Simulation summary

OH-terminated α-cristobalite SiO2(101) with 4.9 OH nm⁻² as single silanols, reaction O-Ti(OEt)3* + H → O-Ti(OEt)2* + EtOH (ligand's removal by a hydrogen atom; following O-H* + Ti(OEt)4 → O-Ti(OEt)3* + EtOH; the grafted Ti is bonded to one O of the surface), 1.63 nm² surface cell
functional: HSE06-D3(BJ)//r²SCAN+rVV10
remark: not checked against measurements
activation barrier (from the adsorbed state): 0.24 eV
transition-state energy (relative to the separated reactants): 0.25 eV
reverse barrier (from the adsorbed products): 1.45 eV
overall barrier (largest rise from any state to a later one, desorption included): 0.70 eV